DFT results

r2SCAN predicts that MgPbSnTe3 in P3m1 (+3% uniaxial strain along [0001]) (remark: doubtful: the gap is so narrow that the bands may be crossed or inverted) has a calculated band-gap energy of 0.13 eV. r2SCAN gives Ag3VO4 in P-43m (with the lattice vectors of Ag3PO4) a calculated band-gap energy of 0.40 eV. HSE06+D3(BJ) predicts that Sb2Si3S9 in P63/m (+1% biaxial strain in the (0001) plane) has a calculated minimum vertical band gap of 2.881 eV. PBEsol predicts that Ta3Pt2Ni in P21/m (with the lattice vectors of Zr3Pt2Ni) has an electronic DOS in a window of about ±0.4 eV centered on the Fermi energy of 0.878 states/eV per atom.